Computed values

When LaCoC in P42/mmc (double counting: fixed, bands: pbesol, kelvin: 600) is calculated with PBEsol+DMFT at 600 K with a fixed double counting, paramagnetic, the gap in the paramagnetic DMFT spectral function is 0.0 eV, the DMFT quasiparticle mass enhancement m*/mb is 2.23, the DMFT-calculated electronic heat capacity coefficient per f.u. is 18.2 mJ/(mol K²), the largest screened local moment along one axis from paramagnetic DMFT is 0.65 Bohr magnetons and the highest DMFT-calculated instantaneous local moment along the quantization axis is 1.54 Bohr magnetons.
We ran r2SCAN on Co1 Fe5 Ga1 Ge1 in P4/mmm and found that its bulk modulus B0 is 155 GPa.
When Al2 Be1 N4 Si1 in I-42m is calculated with diffusion Monte Carlo on cohesion (with LDA's fixed nodes), the E_coh (DMC) is 5.81 eV/atom.
When Cs2 Mg1 Nb1 Te4 in I-42m is calculated with r2SCAN, the formation energy is -0.91 eV/atom.
When As4 Co3 Ga4 Mn1 O12 Sr8 in P-42m is calculated with r2SCAN, the density ρ is 5.81 g/cm3, the energy above the convex hull of competing phases is 25 meV/atom, the cohesive energy of the solid is 4.84 eV/atom and the electronic density of states at the Fermi level N(EF) is 0.16 per eV per atom.
We ran r²SCAN+U on Al1 Mo5 O9 in P-3 and found that its net magnetic moment μ is 0.00 Bohr magnetons per atom.
We ran r2SCAN on YInN2 in Fd-3m and found that its mean atomic volume is 13.6 Å³ per atom.
When Ag5 Al1 S4 in P2_12_12_1 is calculated with r²SCAN+rVV10, the density ρ is 5.80 g/cm3, the energy above the convex hull of competing phases is 36 meV/atom and the cohesive energy of the solid is 3.58 eV/atom.
We ran r2SCAN on Fe18 Lu12 Mo4 Re1 V1 in P-3m1 and found that its calculated band gap is 0.00 eV.
When Cd1 Mn2 S3 in Cc is calculated with HSE06, the calculated minimum direct band gap is 2.91 eV.
We ran r²SCAN+rVV10 on SbSe3 in P-1 and found that its density ρ is 5.21 g/cm3, its energy above the convex hull of competing phases is 24 meV/atom and its cohesive energy of the solid is 2.88 eV/atom.
When B2 Li2 Se5 in C2/c is calculated with HSE06, the calculated band gap is 2.51 eV.